HSE06 + SOC run on Y2GeO5 (C2/c, #15), hole-type charge carriers finished: maximum PF/τ at 600 K = 12 ×10¹⁰ W/(m K² s), maximum PF/τ at 900 K = 12 ×10¹⁰ W/(m K² s)
HSE06 + SOC run on vacancy-ordered double perovskite Rb2PdBr6, hole-type charge carriers finished: maximum PF/τ at room temperature = 19 ×10¹⁰ W/(m K² s), maximum PF/τ at 600 K = 45 ×10¹⁰ W/(m K² s), maximum PF/τ at 900 K = 59 ×10¹⁰ W/(m K² s)
r2SCAN + SOC run on Bi2Te3 (P-3m1), holes (remark: The undoped crystal's own electrons and holes change the coefficient by 10 μV/K or more up to 10¹⁹ per cm³ at 300 K, up to 10²⁰ at 600 K and up to 10²⁰ at 900 K, and the second set's often at heavier doping and lower temperature too. Those values, of which some even have their sign reversed, hang on the gap, and on giving electrons and holes the same relaxation time. r2SCAN usually makes a gap too narrow. HSE06 gives these bands a gap of 0.11 eV) finished: (S²σ/τ)_max at room temperature subject to abs(S) ≥ 100 μV/K = 11 ×10¹⁰ W/(m K² s)
r2SCAN + SOC run on CaBi2Se4 (R-3m), holes (remark: The undoped crystal's own electrons and holes change the coefficient by 10 μV/K or more up to 10¹⁸ per cm³ at 600 K and up to 10¹⁹ at 900 K, and the second set's often at heavier doping and lower temperature too. Those values, of which some even have their sign reversed, hang on the gap, and on giving electrons and holes the same relaxation time. r2SCAN usually makes a gap too narrow. HSE06 gives these bands a gap of 0.58 eV) finished: maximum PF/τ at 600 K = 6.9 ×10¹⁰ W/(m K² s), maximum PF/τ at 900 K = 13 ×10¹⁰ W/(m K² s)
r2SCAN + SOC run on 4H-ZnSe, hole-type charge carriers finished: maximum PF/τ at 900 K = 29 ×10¹⁰ W/(m K² s)
r2SCAN + SOC run on C6H6CaCl2N2O (Pc, #7), CB electrons finished: maximum PF/τ at 600 K = 8.0 ×10¹⁰ W/(m K² s), maximum PF/τ at 900 K = 8.1 ×10¹⁰ W/(m K² s)
HSE06 + SOC run on GaC4N2H4Cl3 (C2/c, #15), hole-type charge carriers finished: maximum PF/τ at room temperature = 15 ×10¹⁰ W/(m K² s), maximum PF/τ at 600 K = 17 ×10¹⁰ W/(m K² s), maximum PF/τ at 900 K = 16 ×10¹⁰ W/(m K² s)
r2SCAN + SOC run on ordered Mg0.2Zn0.8Te (P3m1, #156), hole-type charge carriers finished: maximum PF/τ at room temperature = 3.2 ×10¹⁰ W/(m K² s), maximum PF/τ at 600 K = 9.2 ×10¹⁰ W/(m K² s)
r2SCAN + SOC run on Ba2MgBiSb (Cmc2_1, #36), CB electrons (remark: The undoped crystal's own electrons and holes change the coefficient by 10 μV/K or more up to 10¹⁸ per cm³ at 900 K, and the second set's often at heavier doping and lower temperature too. Those values hang on the gap, and on giving electrons and holes the same relaxation time. r2SCAN usually makes a gap too narrow. HSE06 gives these bands a gap of 0.82 eV) finished: (S²σ/τ)_max at T = 600 K subject to abs(S) ≥ 100 μV/K = 10 ×10¹⁰ W/(m K² s), (S²σ/τ)_max at T = 900 K subject to abs(S) ≥ 100 μV/K = 20 ×10¹⁰ W/(m K² s)
HSE06 + SOC run on C4H5LiO2 (C2/c, #15), hole-type charge carriers finished: maximum PF/τ at 600 K = 14 ×10¹⁰ W/(m K² s), maximum PF/τ at 900 K = 18 ×10¹⁰ W/(m K² s)
HSE06 + SOC run on LiBiF6 (R-3, #148), hole-type charge carriers (remark: The holes are so heavy that they may hop rather than move in bands, which the calculation assumes) finished: maximum PF/τ at room temperature = 19 ×10¹⁰ W/(m K² s), maximum PF/τ at 600 K = 17 ×10¹⁰ W/(m K² s), maximum PF/τ at 900 K = 15 ×10¹⁰ W/(m K² s)
r2SCAN + SOC run on SnPO3F (P2_1/c, #14), hole-type charge carriers finished: (S²σ/τ)_max at room temperature subject to abs(S) ≥ 100 μV/K = 6.8 ×10¹⁰ W/(m K² s)